DFT results

Crystal & Space group & System & Theory & Remark & Result \\
\hline
2H-AlN & - & Mg-for-Al substitution paired with a vacancy on the N sublattice, charge -1, spin 1/2, about Cs symmetry, nucleus: Al with 4 N at 1.88 to 1.89 Å, 3.04 Å from the atom with the most spin & DD-PBE0 on HSE06 geometries & the sign means little, as η is near 1 & quadrupole coupling eQVzz/h of ²⁷Al -0.82 MHz \\
α-Al2O3 & R-3c & N on O's site next to Zn on Al's site, charge -1, spin 1/2, about C1 symmetry, nucleus: Al with 1 N at 1.86 Å and 5 O at 1.86 to 2.01 Å, 1.86 Å from the atom with the most spin & r2SCAN on HSE06 geometries & - & quadrupole coupling eQVzz/h of ²⁷Al -9.05 MHz; net spin on the atom (in its Voronoi cell) -0.002 electrons \\